Calculated properties

SiO2 (space group No. 141) by DFT-LDA (remark: doubtful: it includes the strain energy of another functional's geometry) → formation energy -2.98 eV per atom [expt.: SiO2 (phase not stated): formation enthalpy = -910.9 kJ/mol, or -3.147 eV/atom (298 K)]
LiVO2 (space group P4/mmm) by DFT (PBEsol) (remark: not the ground state) → formation energy -2.25 eV per atom
YIn2GaO6 (space group No. 146) by vdW-DF-cx (remark: doubtful: it includes the strain energy of another functional's geometry) → formation energy -2.34 eV per atom
cubic perovskite CsMgF3 by WC → formation energy -3.20 eV per atom
Ba2CoMoO6 (space group Fm-3m) by DFT (PBE) → formation energy -2.24 eV per atom
PtP2 (space group No. 15) by PET-OMat-S (machine-learned potential) → formation energy -0.59 eV per atom
hexagonal Ni2In by AM05 → formation energy 0.02 eV per atom
CsCl-type CoAl by DFT (r2SCAN) (remark: doubtful: it includes the strain energy of another functional's geometry) → formation energy -0.54 eV per atom [expt.: formation enthalpy = -26.4 kcal/mol (298 K)]